crystal, theory, calculated VBM–CBM gap [eV]
anti-Ruddlesden-Popper Ca₄Sb₂O, DD-RSH-CAM, 1.63